{"compound": "trigonal Hf4ZrS6Se4", "space_group": "P3m1, no. 156", "method": "r2SCAN+D3(BJ)", "remark": "doubtful: the result may have an error that comes from the set-up or the analysis", "mean electron mass [m_e]": 0.65}
{"compound": "rhombohedral Sr2BiI", "space_group": "R-3m, no. 166", "method": "TASK", "mean electron mass [m_e]": 0.41}
{"compound": "trigonal BaPb2Te3", "space_group": "P-3m1, no. 164", "method": "r2SCAN", "mean electron mass [m_e]": 0.27}
{"compound": "K2ScH5", "space_group": "P4/mmm", "method": "PBEsol", "remark": "doubtful", "mean electron mass [m_e]": 1.03}
{"compound": "CaBiPO6", "space_group": "P312", "method": "revTPSS", "mean electron mass [m_e]": 0.46}
{"compound": "YI3 (yttrium iodide)", "system": "freestanding sheet, at the lattice parameters of NpI3", "method": "HSE06", "mean electron mass [m_e]": 0.56}
{"compound": "hexagonal RbScS2", "space_group": "P6_3/mmc, no. 194", "system": "at the lattice parameters of CsScS2", "method": "r2SCAN", "mean electron mass [m_e]": 0.76}
{"compound": "orthorhombic SO2 (sulfur dioxide)", "space_group": "Aea2, no. 41", "system": "external pressure of 1.5 GPa", "method": "r2SCAN", "mean electron mass [m_e]": 2.29}
{"compound": "fergusonite lutetium niobate", "space_group": "C2/c, no. 15", "system": "uniaxial strain ε = +2% along [010]", "method": "r2SCAN", "mean electron mass [m_e]": 1.80}
{"compound": "rhombohedral Sc2MnGeO6", "space_group": "R3, no. 146", "method": "r2SCAN", "mean electron mass [m_e]": 0.57}
{"compound": "vacancy-ordered double perovskite Rb2SeBr6", "system": "uniaxial strain ε = -1.2% along [111]", "method": "LDA", "remark": "doubtful", "mean electron mass [m_e]": 0.41}
{"compound": "cubic Cs2SiH6", "space_group": "Fm-3m, no. 225", "system": "uniaxial strain ε = -1% along [001]", "method": "r2SCAN", "mean electron mass [m_e]": 0.44}
{"compound": "BaAg2SiSe4", "space_group": "I-42m", "method": "r2SCAN", "mean electron mass [m_e]": 0.18}
{"compound": "trigonal CsGaCdCl6", "space_group": "P312, no. 149", "method": "HSE06", "mean electron mass [m_e]": 0.63}
{"compound": "monoclinic Mo4SSe3Te4", "space_group": "Cm, no. 8", "system": "+2.4% [010]/[100] shear strain", "method": "rev-vdW-DF2", "mean electron mass [m_e]": 0.59}
{"compound": "monoclinic C12H8AgN5O3", "space_group": "C2, no. 5", "method": "r2SCAN+D3(BJ)", "remark": "doubtful", "mean electron mass [m_e]": 2.52}
{"compound": "cubic Ca6Si2NF", "space_group": "Fm-3m, no. 225", "method": "r2SCAN", "mean electron mass [m_e]": 0.09}
{"compound": "rhombohedral C5As4", "space_group": "R3c, no. 161", "method": "HSE06+D3(BJ)", "mean electron mass [m_e]": 1.66}
{"compound": "urea phase IV (CH4N2O)", "method": "r2SCAN+D3(BJ)", "mean electron mass [m_e]": 0.95}
{"compound": "monoclinic C12H8AuN5O3", "space_group": "C2, no. 5", "system": "under biaxial strain of -1.5% in the (001) plane", "method": "rVV10", "mean electron mass [m_e]": 2.06}
{"compound": "SrTlO6Br", "space_group": "P312", "system": "on the lattice of SrTlO6I", "method": "PBEsol", "mean electron mass [m_e]": 0.43}
{"compound": "beta-beryllium oxide", "system": "uniaxial strain ε = -2% along [100]", "method": "HSE06", "mean electron mass [m_e]": 0.58}
{"compound": "tetragonal Zn4O3S", "space_group": "I-42m, no. 121", "system": "uniaxial strain ε = -1.6% along [110]", "method": "optB88-vdW", "mean electron mass [m_e]": 0.15}
{"compound": "chalcopyrite copper aluminum disulfide", "system": "+6.75% [100]/[001] shear strain", "method": "PBEsol", "mean electron mass [m_e]": 0.20, "observed": "unstrained CuAlS2 (I-42d): electron mass = 0.12 m_e (single crystal, exciton reflectivity analysis)"}
{"compound": "CsSbF4", "space_group": "C2", "method": "r2SCAN", "mean electron mass [m_e]": 1.30}
{"compound": "orthorhombic Ba2Lu2S5", "space_group": "Ima2, no. 46", "method": "r2SCAN", "mean electron mass [m_e]": 0.45}
{"compound": "rhombohedral CaS2C2O6H6", "space_group": "R-3, no. 148", "method": "r2SCAN+D3(BJ)", "mean electron mass [m_e]": 0.79}
{"compound": "rhombohedral Sb2S2Se", "space_group": "R-3m, no. 166", "method": "HSE06+D3(BJ)", "mean electron mass [m_e]": 0.19}
{"compound": "monoclinic Ag2Al2S3Te", "space_group": "C2, no. 5", "method": "LDA", "mean electron mass [m_e]": 0.18}
{"compound": "tetragonal SrYF5", "space_group": "P4/mmm, no. 123", "method": "r2SCAN", "mean electron mass [m_e]": 0.93}
{"compound": "monoclinic Si2H2Cl4", "space_group": "P2_1/c, no. 14", "system": "uniaxial strain ε = +1.5% along [001]", "method": "rVV10", "remark": "doubtful", "mean electron mass [m_e]": 1.86}
{"compound": "ScOI", "space_group": "C2/m", "system": "-1% biaxial strain in the (100) plane", "method": "LDA", "mean electron mass [m_e]": 1.58}